Calculated properties

formula, space group, case, method, result, measured
orthorhombic Eu3LiO4, Pnma, -, DFT-r2SCAN, total magnetic moment per atom 2.50 μB/atom, -
orthorhombic In4AgBa(110) surface, Cmcm, -, DFT-r2SCAN, surface energy per unit area 0.60 J/m², -
Nb3AlC2, P63/mmc, (0001) surface, "RPA, on RPBE's structures", adsorption energy of CO in the random phase approximation -2.12 eV, -
hexagonal YRbTe2, P6_3/mmc, -, DFT-r2SCAN, modulus of rigidity 18 GPa; Young's modulus 45 GPa, -
triclinic Be15MgSi16As16P16, P1, -, r2SCANh, heat of formation -0.38 eV per atom, -
rhombohedral WBSe, R-3m, -, r2SCAN+rVV10, total magnetic moment per atom 0.00 μB/atom, -
Sc2Mo, P21/m, no spin, DFT-r2SCAN, D_calc 4.98 g/cc; atomisation energy per atom 4.37 eV per atom; density of states at the Fermi level 1.143 per eV per atom, -
tetragonal SnCu2Th2, P4/mbm, -, DFT-r2SCAN, total magnetic moment per atom 0.00 μB/atom, -
orthorhombic GaSc(111) surface, Cmcm, -, r2SCAN+rVV10, surface energy per unit area 1.43 J/m², -
LuGaO3, P63cm, -, DFT-HSE06, calculated lowest direct bandgap 4.60 eV; D_calc 8.19 g/cc; energy relative to the most stable decomposition products 14 meV/atom, LuGaO3 (phase not stated): density 8.8 g/cm³
tetragonal ZnCdMg2O4, I-42m, -, QSGW, smallest direct gap from quasiparticle self-consistent GW 5.26 eV, -
hexagonal AgV64Si31C32, P-6m2, -, DFT-r2SCAN, mean atomic volume 11.2 Å³/atom, -
LaNi4Cu, P-6m2, (10-10) surface, RPBE, RPBE-calculated hydrogen adsorption energy ΔE_H* -0.73 eV; E_ads of CH3 (RPBE) 0.20 eV; H adsorption energy minus CH3 adsorption energy (RPBE) -0.93 eV, -
VRuP, Pnma, no spin, DFT-r2SCAN, D_calc 7.85 g/cc; atomisation energy per atom 5.52 eV per atom; density of states at the Fermi level 0.371 per eV per atom, -
monoclinic WO3, P21/c, (10-1) surface, r2SCAN+rVV10, surface energy per unit area 0.79 J/m², -
Th31Zr, Pm-3m, -, DFT-r2SCAN, total magnetic moment per atom 0.00 μB/atom, -